Computed values

ZrTaV10 (C2/m) | r2SCAN+SOC | E_form: 0.1 eV per atom
AgCu8 (I4/mmm) | DFT-r2SCAN | E_form: 0.0 eV per atom
CdGe2O2Br2 (C2/m) | DFT-r2SCAN (remark: doubtful: it includes the strain energy of another functional's geometry) | E_form: -1.1 eV per atom
Li7O2I3 (I4/mmm) | DFT-r2SCAN | E_form: -1.7 eV per atom
gallium vanadate (GaVO4) (Cmcm) | DFT-PBEsol | E_form: -2.2 eV per atom
Ge6SiC (Pm) | PET-OMAD-S (machine-learned potential) | E_form: 0.3 eV per atom
Li2MgZrSe4 (P2/m) | WC (remark: doubtful: it includes the strain energy of another functional's geometry) | E_form: -1.3 eV per atom
PbGe5Si2 (Pmm2) | DFT (LDA) (remark: doubtful: it includes the strain energy of another functional's geometry) | E_form: 0.1 eV per atom
Pd3Au (Pmm2) | DFT-r2SCAN | E_form: 0.0 eV per atom
Hf2ZrRh (P4/mmm) | MS2 (remark: doubtful: it includes the strain energy of another functional's geometry) | E_form: -0.4 eV per atom
IrPdO4 (Cmmm) | MS2 (remark: doubtful: it includes the strain energy of another functional's geometry) | E_form: -0.7 eV per atom
ZnCd3Se4 (P-43m) | DFT-HSE06 | E_form: -0.8 eV per atom
Ga4PNSb2 (Amm2) | SCAN+rVV10 | E_form: 0.0 eV per atom
Ti2V2Ru (R-3m) | DFT-HSE06 | E_form: -0.3 eV per atom
TaNb3N4O4 (Cm) | DFT-PBEsol | E_form: -1.8 eV per atom
ScIr3B2 (P6/mmm) | r2SCAN+SOC | E_form: -0.7 eV per atom